Simulation summary

interstitial F at the Σ7 (321)[-111] symmetric tilt grain boundary in CsCl-type NiAl (1.09 solute atoms per nm²) was studied in r²SCAN (remark: not checked against measurements), where its E_seg at the most stable site vs. the same site type in bulk NiAl (negative if bound) equals -1.88 eV.
an adlayer of OH on Si-terminated hexagonal MoSi2(10-11) (1.07 nm² cell) was studied in r2SCAN+rVV10//rev-vdW-DF2 (remark: not checked against measurements), where its integral formation energy per adsorbate at 0.9 nm⁻², H₂O(g)/H₂(g) references equals -1.33 eV and its integral formation energy per adsorbate at 9.4 nm⁻², H₂O(g)/H₂(g) references equals -1.20 eV.
Within r2SCAN on PBEsol geometries, random vacancies on the Hf sublattice of hafnium disilicide (HfSi₂) (No. 63) (5.9 per 100 lattice sites, or 18% of the Hf sites) is found to have an electronic density of states at the Fermi energy, N(E_F) of 0.25 states/(eV atom).
The reaction [C4H12NSi]* + Mo(cht)(CO)3 → [C4H12NSi]Mo(cht)(CO)2* + CO (Mo(cht)(CO)3 = tricarbonyl(cycloheptatriene)molybdenum) at a full inhibitor layer of bis(dimethylamino)dimethylsilane (bound by SiMe2(NMe2)2 + H* → SiC4H12N* + C2H7N; 2.1 per nm²) on OH-terminated amorphous SiO₂ (4.1 OH nm⁻²) (1.45 nm² cell, gas at 10 Pa) was studied in transition-state theory on r2SCAN+rVV10 (remark: not checked against measurements; from a constrained structure, not a true saddle; one patch of a glass that a learned potential made; the reference layer relaxed to a lower form; the slab has a lower form; with estimated vibrations), where its Arrhenius activation energy of the surface reaction starting from the adsorbed state at 250 °C equals 1.50 eV, its base-10 logarithm of the Arrhenius A factor for reaction from the adsorbed precursor state in s⁻¹ at 250 °C equals 12.6, its log10 of the first-order rate constant for reaction of the adsorbed species, in s⁻¹, at 250 °C equals -1.8, its log10 of the reverse rate constant in s⁻¹ at 250 °C equals 10.2 and its log10 of the reactive uptake coefficient at 250 °C equals -12.8.
Y-doped wurtzite AlN with Y on 50% of cation sites (stress-free, one quasi-random Al24Y24N48 cell, uniform polarization reversal through the layered hexagonal structure) was studied in r2SCAN+rVV10 (remark: not checked against measurements), where its ferroelectric switching energy barrier equals 144.5 meV per formula unit and its energy difference between the reversed and initial states at fixed dopant positions equals 13.6 meV per formula unit.
Within RPBE on r2SCAN geometries, substitutional Au on the Ta site in amorphous Ta₄N₅ (mean over sites) (remark: not checked against measurements; a learned potential made the glass; only 1 site gave a value; sites were chosen for an easy hop of the host's atom) is found to have an activation barrier for a jump into an adjacent vacant Ta site of 0.84 eV.
The reaction C11H19O2* + H* → Hthd at a full inhibitor layer of 2,2,6,6-tetramethyl-3,5-heptanedione (enol) (bound by Hthd + OH* → C11H19O2* + H2O; 1.7 per nm²) on OH-terminated amorphous HfO₂ (6.7 OH nm⁻²) (1.19 nm² cell) was studied in ωB97M-V//r2SCAN+rVV10 (remark: r2SCAN+rVV10 missed its lab check on layers' densities and losses; one patch of a glass that a learned potential made), where its activation barrier equals 1.30 eV, its ΔE_rxn to the adsorbed products equals 1.03 eV, its overall reaction energy to the desorbed, non-interacting products equals 2.22 eV and its desorption energy of the gaseous by-product equals 1.19 eV.
octafluorocyclobutane adsorbed on TiN(111), with a full layer of O in the places of the next N (coverage 1.08 per nm², intact) was studied in r2SCAN+rVV10 (remark: an idealized termination), where its closest nonbonded contact between adsorbate F and surface Ti equals 3.37 Å.
Within rev-vdW-DF2, the reaction SiH4* + F* → SiH3* + HF* on Si-terminated C54-TiSi2(111) (remark: this method missed its lab check; a pose with a barely broken bond is lower; the barrier may be far too high, as the path may not begin at the reactant's lowest pose) is found to have a ΔE‡ from the separately adsorbed reactants of 1.38 eV.
Within transition-state theory with Eckart tunneling on ωB97M-V//ωB97X-D3(BJ), the gas-phase abstraction Mo(N(CH3)2)4 + H → Mo(CH3NCH2)(N(CH3)2)3 + H2 (remark: not checked against measurements; in ωB97M-V at 300 °C it's limited by collisions, so only an upper bound; part of the path wasn't followed, so the barrier may be higher; overstated, as the saddle lies below the reactants) is found to have a log₁₀ reaction probability per collision (100 °C, high-pressure limit) of 0.0, a log₁₀ reaction probability per collision (200 °C, high-pressure limit) of 0.0, a log₁₀ reaction probability per collision (300 °C, high-pressure limit) of 0.0 and a log₁₀ reaction probability per collision (400 °C, high-pressure limit) of 0.0.
The reaction RuEt(CO)2* + H2 → RuH(CO)2* + C2H6 (with further changes of bonds) on Si(100)-(2×1), with one H on each dimer atom, carrying the product of Si-H* + RuCpEt(CO)2 → Si-RuEt(CO)2* + CpH (1.18 nm² cell) was studied in rev-vdW-DF2//r2SCAN+rVV10 (remark: not checked against measurements; other bonds change too), where its ΔE, separated reactants → adsorbed products equals -0.85 eV, its overall energy change of reaction from isolated reactants to isolated products equals -0.65 eV and its desorption energy of the gaseous by-product equals 0.19 eV.
a shorted capacitor of wurtzite Al0.75Y0.25N (0001) between Si-ended CoSi2(111) electrodes (8 cation planes thick, ordered alloy with zigzag chains of the rarer cation, fluorite-type CoSi2 strained to fit the film, abrupt single-domain model, planes counted from the interface that the polarization points away from) was studied in r2SCAN+rVV10 (remark: not checked against measurements; an electrode reconstructed), where its g(E_F) for cation layer 7 equals 0.0040 per eV per cation and its g(E_F) for cation layer 8 equals 0.037 per eV per cation.